DFT results

At the r2SCAN+rVV10 level, Cd4TeS3 [#160] shows a ΔE_hull of 39 meV atom⁻¹, a cohesive energy of the solid of 2.81 eV atom⁻¹, a theoretical density of 5.14 g cm⁻³ and a formation energy per atom including spin-orbit coupling of -0.677 eV atom⁻¹.

According to HSE06+SOC, conduction-band electrons in SnSe2 (stannic selenide) [#166] has a maximum PF/τ at 300 K of 8.3 ×10¹⁰ W/(m K² s), a maximum PF/τ at 600 K of 23 ×10¹⁰ W/(m K² s) and a maximum PF/τ at 900 K of 41 ×10¹⁰ W/(m K² s).

At the HSE06 level, Ca10V3O12(PO4)3F2 [P-6] shows an ion-clamped dielectric constant of 2.95, a real part of the refractive index of 1.72, a birefringence δ of 0.008, a reflectivity below the band gap of 0.070 and an electronic contribution to the polarizability of 51.3 Å³ per formula unit.

At the r2SCAN+rVV10 level, α-beryllium dibromide shows a minimum beryllium–bromine bond distance d_min of 2.19 Å.

According to r2SCAN+rVV10, AcCl3 [P63/m] (at 600 K) has a percentage ratio of third-order to harmonic forces under classical thermal sampling of 26, a % of heat-carrying phonon scattering from 4ph processes of 9 and a percentage contribution of tunneling to thermal conductivity of 13.

At the r²SCAN level, CaCo2Si2 [#139] shows a pressure coefficient of the highest-frequency mode of 3.8 cm-1/GPa, a −d ln ω_max/d ln V of 1.10, a minimum phonon Gruneisen parameter with a low-frequency cutoff of 50 cm-1 of 0.85 and a bulk modulus of 116 GPa.

According to HSE06+SOC, electrons in MgCd2Te3 [Cc] has an absolute Seebeck coefficient S(T = 300 K) at doping level N = 1e+18 cm⁻³ of -241 μV/K, an absolute Seebeck coefficient S(T = 300 K) at doping level N = 1e+19 cm⁻³ of -87 μV/K and an absolute Seebeck coefficient S(T = 300 K) at doping level N = 1e+20 cm⁻³ of -23 μV/K.

According to PBEsol+SOC, alpha-hafnium metal has an rms electron speed at EF of 0.43 ×10⁶ m/s, a logarithmic moment ωln of the Eliashberg function of 11 meV, a coupling-weighted RMS phonon energy of 12 meV, a λ⟨(ħω)²⟩ of 60 meV², a λ-weighted median phonon energy of 11 meV and a highest phonon energy ħω_max of 20 meV.